Formula; Case; Method; Remark; Standard reduction potential vs. SHE [V]
the aqueous half-reaction [Ce(HO2)3(H2O)4]⁺ + e⁻ ⇌ [Ce(HO2)3(H2O)3] + H2O; ligand, in any protonation state: peroxide; PBE0-D3(BJ)/SMD//B3LYP-D4 with 12 explicit outer waters; the method's mean absolute error on like measurements is 0.19 V; 0.97
aqueous half-reaction [RuO4]⁻ + H2O + H⁺ + e⁻ ⇌ [RuO3(OH)(H2O)]⁻; -; PBE0-D3(BJ)/SMD//B3LYP-D4 with no outer waters; "the same calculation in ωB97M-V/SMD missed its lab check; the method's mean absolute error on like measurements is 0.38 V"; 0.99
aqueous half-reaction [MoO3F(H2O)]⁻ + H⁺ + e⁻ ⇌ [MoOF(OH)3]⁻; -; PBE0-D3(BJ)/SMD//B3LYP-D4 with no outer waters; "the same calculation in ωB97M-V/SMD missed its lab check; the method's mean absolute error on like measurements is 0.38 V"; 0.11
the aqueous half-reaction [Pd(OH)6]²⁻ + 2 H⁺ + 2 e⁻ ⇌ [Pd(OH)4]²⁻ + 2 H2O; -; ωB97M-V/C-PCM//B3LYP-D4 with no outer waters; the same calculation in ωB97M-V/SMD missed its lab check; 1.37